First-principles data

HSE06@PBE gives a two-dimensional structure of trigonal Al$_2$SeS (space group No. 164) (3 layers thick) (remark: doubtful) an EA of 3.88 eV.
PBE gives the (100) face of orthorhombic Ga$_2$AlP$_3$ (space group No. 36) (slab thickness = 17.5 Å) an EA of 3.83 eV.
PBE gives the (11-20) surface of In2GaAl2Sb5 (space group R3m) (6.8 Å film) an EA of 4.53 eV.
HSE06@PBE gives the (110) face of double perovskite TaYBa$_2$O$_6$ (space group No. 225) (slab thickness = 9.0 Å) an EA of 2.77 eV.